First-principles data

ordered PtSe1.5Te0.5, two-dimensional structure
functional: PBE+D3(BJ)
remark: doubtful
electron affinity: 4.91 eV

GeSe, two-dimensional structure, +1% biaxial strain in its plane
functional: PBEsol
electron affinity: 3.50 eV

WSSe, two-dimensional structure, +0.75% biaxial strain in its plane
functional: PBE
remark: doubtful
electron affinity: 4.24 eV

Bi4SeTe5, sheet, +1.2% uniaxial strain in its plane, at right angles to a shortest lattice vector
functional: PBE
electron affinity: 4.54 eV

La2GeBr2, sheet
functional: PBEsol
electron affinity: 4.31 eV

Sn3PbO4, two-dimensional structure, +0.8% uniaxial strain in its plane, at right angles to a shortest lattice vector
functional: PBE
remark: doubtful
electron affinity: 2.53 eV

SnSe2, two-dimensional structure, -1.2% biaxial strain in its plane
functional: PBE
electron affinity: 5.20 eV

Al2PBr, two-dimensional structure
functional: PBEsol
electron affinity: 4.35 eV

ScTeCl, sheet
functional: r2SCAN
electron affinity: 4.92 eV

ordered In0.5Ga0.5S, two-dimensional structure
functional: PBE
remark: doubtful
electron affinity: 4.45 eV

HfSe2, sheet
functional: rVV10
electron affinity: 5.04 eV

WS2, two-dimensional structure, +3% biaxial strain in its plane
functional: revPBE
electron affinity: 4.27 eV

ordered W0.5Mo0.5Te2, two-dimensional structure
functional: RPBE
electron affinity: 3.51 eV

SnS, sheet
functional: PBE
electron affinity: 3.28 eV

AlPS4, two-dimensional structure, on the lattice of CrPS4
functional: PBEsol
electron affinity: 4.14 eV

ordered Sn0.5Ge0.5Se2, two-dimensional structure
functional: PBE
electron affinity: 5.54 eV

PbSnCl4, two-dimensional structure, on the lattice of PbSnBr4
functional: SCAN
electron affinity: 4.46 eV

GeSb2SeTe3, two-dimensional structure, +2.4% uniaxial strain in its plane, at right angles to a shortest lattice vector
functional: LDA
remark: doubtful
electron affinity: 5.33 eV

ZrS2, two-dimensional structure, +2% biaxial strain in its plane
functional: r2SCAN
electron affinity: 5.13 eV

ordered Hf0.5Ti0.5SSe, two-dimensional structure, +1.6% biaxial strain in its plane
functional: PBEsol
electron affinity: 5.49 eV

Ga2TeSe, sheet, +1.5% uniaxial strain along a shortest lattice vector
functional: HSE06
remark: doubtful
electron affinity: 4.16 eV

SnBi2Te4, sheet
functional: r2SCAN
electron affinity: 4.28 eV

ordered MoS1.5Se0.5, two-dimensional structure, +1% biaxial strain in its plane
functional: revPBE
remark: doubtful
electron affinity: 3.81 eV

Al2SeS, sheet
functional: WC
electron affinity: 4.08 eV